First-principles data

1. LuAuSe2 (Pnma): r2SCAN+rVV10 density 8.80 g cm⁻³, E_hull (compound itself excluded from the hull) 84 meV atom⁻¹, cohesive energy E_c 4.70 eV atom⁻¹
2. CoCr3S6 (R3): r2SCAN meta-GGA density 4.15 g cm⁻³, E_hull (compound itself excluded from the hull) 55 meV atom⁻¹, cohesive energy E_c 4.16 eV atom⁻¹
3. YbIn2Se4 (Cccm): r2SCAN+rVV10 formation energy -1.10 eV atom⁻¹
4. rhombohedral C2 Cr1 Li1 O6 (R-3), ion: Li, by: vacancy, directions: 1: r2SCAN+U (on a learned potential's structures, which DFT didn't relax again where its forces were small, with any size correction from that potential's own relaxations) V_Li hopping barrier E_mig for the easiest percolating pathway 1.98 eV